{"compound": "UBaO₄", "space_group": "P2₁/c, No. 14", "method": "r2SCAN+rVV10", "mean atomic volume [Å3/atom]": 16}
{"compound": "Ca₃O₄H₂", "space_group": "R3̄m, No. 166", "method": "r2SCAN+rVV10", "EST(h⁺) [eV]": 0.49, "energy of the self-trapped hole level above the valence band maximum [eV]": 1.56}
{"compound": "CsNdNb2O7", "space_group": "Pmc21", "method": "r2SCAN", "D_calc [g/cm³]": 5.66, "energy relative to competing phases [meV atom⁻¹]": 13}
{"compound": "Ra5Sc4O11", "space_group": "I4/mmm", "method": "r2SCAN", "ΔEf [eV atom⁻¹]": -3.2}